DFT results

## the reaction NiCp(NO)* → Ni(Cp)* + NO* on Ni(111)
r²SCAN+rVV10//rev-vdW-DF2 results
remark: the same calculation in rev-vdW-DF2 missed its lab check
activation barrier from the adsorbed reactant: 0.52 eV
energy of the transition state relative to the gas-phase reactant: -2.05 eV

## CHNH2 adsorbed on Si/Ti-terminated Ti5Si3(0001)
rev-vdW-DF2 results
remark: the program warned about an electronic state
shortest bond from adsorbate C to surface Ti: 2.14 Å
shortest bond from adsorbate H to surface Ti: 2.02 Å
shortest bond from adsorbate N to surface Ti: 2.15 Å
C-H bond length within the adsorbate: 1.14 Å
C-N bond length within the adsorbate: 1.46 Å
N-H bond length within the adsorbate: 1.02 Å

## MoOCl3 adsorbed on Mo/N-terminated β-Mo2N(001)
rev-vdW-DF2 results
zero-point energy change on adsorption: 0.04 eV
net Bader charge on the adsorbate: -1.36 e
work function change on adsorption (one adsorbate per 1.08 nm²): 0.37 eV
highest harmonic wavenumber of the adsorbate: 693 cm-1

## 3-hexyne adsorbed on hydroxylated α-Al2O3(0001), with 15.3 bridging OH per nm², coverage 0.73 per nm², intact
r²SCAN+rVV10 results
remark: not checked against measurements
adsorption energy (negative if bound): -0.77 eV

## wurtzite GaN in P6_3mc, F–vacancy defect pair (FN–VGa), charge 0, spin 1/2, about C1 symmetry
r²SCAN on HSE06 geometries results
net spin on all the F atoms: 0.00 electrons
net spin on all the Ga atoms: -0.02 electrons
net spin on all the N atoms: 1.02 electrons

## amorphous Ta2O5 with 4.7 OH per nm², reaction [C5H7O2]* + MoCl5 → Cl* + [C5H7O2]MoCl4* at a full inhibitor layer of acetylacetone (enol) (bound by Hacac + OH* → C5H7O2* + H2O; 3.1 per nm²), less one molecule per cell,, 1.27 nm² cell
optB88-vdW//r²SCAN+rVV10 results
remark: not checked against measurements; in the adsorbed product the ligand only bridges to the surface; one patch of a glass that a learned potential made; the slab has a lower form
reaction energy (from the separated reactants to the adsorbed products): -1.05 eV

## a-In–Ga–Zn–O with cation ratio In:Ga:Zn = 5:1:6, Zn atom (bonded to 4 O; 3.39 Å from the defect) at an O vacancy holding one H (charge -1; as H on metal; the missing O was bonded to 4 In; nearest metals In at 1.7 Å, In at 2.2 Å, In at 2.3 Å, In at 2.6 Å and In at 3.7 Å)
r2SCAN meta-GGA results
remark: not checked against measurements; a learned potential made the glass; it may ionize in a larger cell; metals trap two of the electrons, and in HSE06 such forms are almost never as stable as charge +1; without the cell's charged background, about 0.2 eV higher per unit of positive charge; with the core hole its sign may differ
initial-state Zn 1s binding-energy shift (relative to its element's mean in the defect-free film): -0.03 eV
initial-state Zn 1s binding-energy shift (relative to the same atom without the defect): 0.05 eV

## diamond cubic Si, substitutional Mg dopant (MgSi), charge 0, spin 1, about C3v symmetry, nucleus: Mg with 4 Si at 2.49 to 2.61 Å, part of the defect, 2.58 Å from the atom with the most spin
HSE06 hybrid DFT results
remark: the isotropic part lacks core polarization
principal ²⁵Mg hyperfine value (smallest in size): 3.07 MHz
principal ²⁵Mg hyperfine value (middle in size): 3.07 MHz
principal ²⁵Mg hyperfine value (largest in size): 8.07 MHz

## hexagonal VSi2 in P6_222, off-center N on the Si site
LAK + defect scattering theory results
remark: not checked against measurements; only the initial slope, as a whole at.% may add far less
residual resistivity in the dilute limit (averaged over directions): 75.0 μΩ cm per at.%

## β-Si3N4(0001) (OH: 6.0 nm⁻², NH: 6.0 nm⁻²), etch step (*N)2(*NH)Si(OH) + HF(g) → (*N)2SiF(OH)···*NH2 (HF adding across the Si-N back bond (to *NH), with a neighbouring group of the surface as the proton's relay), 1.50 nm² cell
transition-state theory on HSE06-D3(BJ)//r²SCAN+rVV10 with a CCSD(T) cluster correction results
remark: r2SCAN+rVV10 missed its lab check on barriers; the surface is metastable, as it has a lower form
log10 of the rate of crossing the barrier in s⁻¹ (from the gas at 1 Torr, per free site, 25 °C): -12.0
log10 of the rate of crossing the barrier in s⁻¹ (from the gas at 1 Torr, per free site, 250 °C): -5.9
log10 of the rate of crossing the barrier in s⁻¹ (from the gas at 1 Torr, per free site, 600 °C): -2.6
log10 of the rate constant of crossing the barrier in s⁻¹ (from the adsorbed state, 25 °C): -7.9
log10 of the rate constant of crossing the barrier in s⁻¹ (from the adsorbed state, 250 °C): 0.8
log10 of the rate constant of crossing the barrier in s⁻¹ (from the adsorbed state, 600 °C): 5.4

## bare Cu(111), surface Cu atom (bonded to 9 Cu, and to O of the adsorbate; 0.1 Å above the adsorbate-free surface's top heavy atom) beside intact adsorbed BuOH, coverage 1.14 per nm²
RPBE ΔSCF on r²SCAN+rVV10 geometries results
remark: its lab check passed, but had no case like this
core-level Cu 2p3/2 binding energy (from the Fermi level, calibrated to one measured line): 932.44 eV
core-level Cu 2p3/2 binding-energy shift (relative to the substrate's own line): -0.37 eV

## aqueous-phase oxidation of GaCl2(H2O)-PH2 (a model cluster for GaP) with Br2 at the Ga-P bond, 3 further explicit waters, etchant at 1 mol/L, multistep oxidation
r²SCAN-D4/SMD//B3LYP-D4 results
remark: this method missed its lab check; includes the metal's uptake of water; the metal may hold too few waters
Gibbs energy of the reactant complex relative to the separated reactants (25 °C): -9.2 kJ/mol
Gibbs energy of the first transition state relative to the separated reactants (P-Br forms and Br-Br breaks, 25 °C): 4.4 kJ/mol
Gibbs energy of the intermediate relative to the separated reactants (with the bond whole and no new group other than water on the metal after the oxidant has split, 25 °C): -149.7 kJ/mol
Gibbs energy of the product complex relative to the separated reactants (25 °C): -240.8 kJ/mol

## the gas-phase reaction Pt(CH2CHCH2)2 → Pt + CH2CHCH2CH2CHCH2
ωB97M-V//PBE0-D3(BJ) results
remark: this method missed its lab check on main-group barriers; the saddle lies below the separated products; the products need a change of spin
activation enthalpy at 298 K (one step): 234.1 kJ/mol

## a-SiCN:H with 39 at.% H (modeled as Si36N22C28H54), reaction Si-CH3 + HBr → Si-Br + CH4 of one molecule with one Si-CH3 bond, at one 1.86 Å bond picked as typical, with the attacked Si bonded to 2 N and 2 C, and the leaving C to 3 H and 1 Si at angles of 110°, 111° and 112° to the bond, in the product
r²SCAN+rVV10 results
remark: the glass is a bond-switching model
Bader charge of the attacked Si: 2.92 e
Bader charge of the molecule's Br: -0.73 e

## gas-phase reaction Ta(NMe2)5 → TaH(NMe2)4 + MeN=CH2
r²SCAN-D4//PBE0-D3(BJ) results
remark: not checked against measurements
reaction enthalpy at 298 K: 161.7 kJ/mol

## isolated Cs⁰–W⁰ atom pair, lowest electronic state found, relative to the separate atoms
scalar-relativistic ωB97M-V results
remark: not checked against measurements; lacks spin-orbit coupling, which matters here
interaction energy (2 Å apart): 5.412 eV
interaction energy (2.2 Å apart): 1.963 eV
interaction energy (2.4 Å apart): 0.319 eV
interaction energy (2.6 Å apart): -0.564 eV
interaction energy (2.8 Å apart): -1.071 eV